CuFSeSr (P4/nmm) by PET-OMAD-S (machine-learned potential) (remark: without LO-TO splitting) -> maximum zone-center phonon frequency (no LO-TO splitting) 296 cm-1
BiGa2Nb4Rh4Sb (I-4) by HSEsol (remark: without LO-TO splitting) -> maximum zone-center phonon frequency (no LO-TO splitting) 260 cm-1
Br6CsSb (R-3), keeping the CsSbCl6 lattice by PET-OMat-S (machine-learned potential) (remark: without LO-TO splitting) -> maximum zone-center phonon frequency (no LO-TO splitting) 212 cm-1
AuPd3 (I4/mmm), P = 4 GPa by EAM (force field) (remark: without LO-TO splitting) -> maximum zone-center phonon frequency (no LO-TO splitting) 200 cm-1